First-principles data

Q: What does GGA-PBEsol give for Se incorporated on the P sublattice in AsB2P (Cm) (+1.2% equibiaxial strain in (10-10) ∥ cubic {211}, replacing 1 in every 9) (remark: doubtful)?
A: The substitutional energy is 2.06 eV.

Task: estimate the TM result for Pb substituting for Mg (13-fold site) in Mg2Ga (P-62m) (1 in 18) (remark: doubtful: it includes the strain energy of another functional's geometry).
Answer: substitutional energy 0.59 eV

Q: What does GGA-PBEsol give for Sr incorporated on the Ba sublattice in intermetallic Ba3Mg4Zn4 (I-42m) (1/9 substitution)?
A: The substitutional energy is 0.06 eV.

Task: estimate the r2SCAN+rVV10 result for Bi incorporated on the Zr sublattice in GeO5SrZr (C2/c) (1/4 substitution).
Answer: substitutional energy 8.56 eV